Calculated properties

We ran BEEF-vdW on MnPd<sub>3</sub>Ni<sub>4</sub> [#71] and found that its magnetic moment per atom is 0.9 μB per atom. When CsPrS<sub>2</sub> [#166] (at 1 GPa) is calculated with HSE06, the magnetic moment per atom is 0.5 μB per atom. We ran HSE06 on SrMnCl<sub>4</sub> [#10] (spins up-up-down) and found that its magnetic moment per atom is 0.3 μB per atom. When CoAu<sub>2</sub>CuSn<sub>2</sub> [#12] is calculated with LDA, the magnetic moment per atom is 0.0 μB per atom. We ran PBEsol on W<sub>2</sub>Co<sub>4</sub>CuNi [#129] (on the lattice of W2Rh4CuNi) and found that its magnetic moment per atom is 0.1 μB per atom. We ran r²SCAN on IrCo [Pm-3m] (on the lattice of IrAl) and found that its magnetic moment per atom is 1.7 μB per atom. When CoAgCu3 [R3m] (-3% biaxial strain in the (0001) plane, other dimensions held) is calculated with vdW-DF-C09, the magnetic moment per atom is 0.3 μB per atom. When Pb<sub>2</sub>RuTaO<sub>6</sub> [#123] (at 15 GPa) is calculated with PBEsol, the magnetic moment per atom is 0.1 μB per atom. We ran HSE06+D3(BJ) on CuSnO<sub>2</sub> [#12] (-1.5% biaxial strain in the (010) plane) and found that its magnetic moment per atom is 0.0 μB per atom. We ran WC on Rb2VBr5 [I4mm] (-2.4% uniaxial strain along [001], other dimensions held) and found that its magnetic moment per atom is 0.2 μB per atom. When BaPbMnO<sub>4</sub> [#107] is calculated with HSE06, the magnetic moment per atom is 0.0 μB per atom. We ran PBEsol on Sr2NiSeO6 [I4/m] (remark: not the ground state) and found that its magnetic moment per atom is 0.2 μB per atom. We ran r²SCAN on Co<sub>3</sub>CuNi<sub>4</sub> [#8] (+1.5% biaxial strain in the (001) plane) and found that its magnetic moment per atom is 1.1 μB per atom. When WCu2Co [R-3m] is calculated with r²SCAN, the magnetic moment per atom is 0.4 μB per atom. We ran SOGGA on FeCo<sub>2</sub>Pt<sub>5</sub> [#65] and found that its magnetic moment per atom is 1.1 μB per atom. We ran optB86b-vdW on D019 WCo<sub>3</sub> [#194] (+2.4% biaxial strain in the (0001) plane) and found that its magnetic moment per atom is 0.2 μB per atom.